Calculations on a Cu atom occupying a Hg lattice site (next to 2 Se and 2 Te) in Hg4SSe2Te in Amm2 (6.25% Cu substitution) with DFT-LDA yield a calculated E_gap (HOMO-LUMO) of 0.000 eV.
With DFT (PBEsol), we obtain for a (11-20)-oriented PtRh surface in R-3m (9.5-Å-thick slab) a workfunction of 5.0 eV.
Calculations on hafnium germanate (HfGeO4) in C2/c with r2SCAN meta-GGA yield a calculated largest energy gap near the Fermi level of 4.944 eV and a calculated E_gap (HOMO-LUMO) of 4.944 eV.
With r2SCAN meta-GGA, we obtain for a vanadium atom occupying a Nb lattice site in N3NbTi2 in I4/mmm (1 out of 5) a N(E) within ~0.4 eV of EF of 0.437 states/eV per atom.
Calculations on the (100) surface of LaFeSi in P4/nmm (16.2 Å film) with DFT (PBE) (remark: doubtful) yield a N(E) within ~0.2 eV of EF of 1.118 states/eV per atom.
Calculations on a neutral missing Mn atom in manganese phosphorus trisulfide (MnPS3) in C2/m (30-atom supercell, referenced to the pure elements) with PET-OMat-S (machine-learned potential) (remark: doubtful: it includes the strain energy of another functional's geometry) yield a formation enthalpy of 0.9 eV.
Calculations on a Cr atom occupying a W lattice site (next to 4 S and 2 Se) in S3SeW2 in C2/m (1 out of 8) with PBE+D3(BJ) (remark: doubtful) yield a cell length a of 25.21 angstrom, a b of 3.172 angstrom, a lattice constant c of 5.491 angstrom, an average distance from the impurity site to the 6 nearest atoms of 2.370 angstrom and a per-atom volume change ΔV/V0 of -1.054 %.
Experimentally, Se (P3121) has a = 4.364, c = 4.959 Å (metallic, hexagonal A8, 298 K). Calculations on t-selenium with r2SCAN+D3(BJ) yield a lattice constant c of 5.021 angstrom.
With PBE+D3(BJ), we obtain for a neutral Al-on-Sb antisite in AlAs2In2Sb in I-4m2 (biaxial ε∥ = -3%, (001) plane in the ordered lattice's basis, cell size 30 atoms, μi at pure-element values) (remark: doubtful: it includes the strain energy of another functional's geometry) a formation enthalpy of 1.2 eV.
Calculations on Au3KNa2Sb2 in R3m with PET-MAD-S 1.6 (machine-learned potential) yield a largest normal-mode wavenumber at the simulation cell's Brillouin-zone center of 193.9 cm⁻¹.
With DFT (PBEsol), we obtain for C4Nb3Ta in R-3m an atomic volume of 11 Å^3/atom.
Calculations on Al4As4In3P3 in R3m with r2SCAN+D3(BJ) yield a calculated largest energy gap near the Fermi level of 1.319 eV and a calculated E_gap (HOMO-LUMO) of 1.319 eV.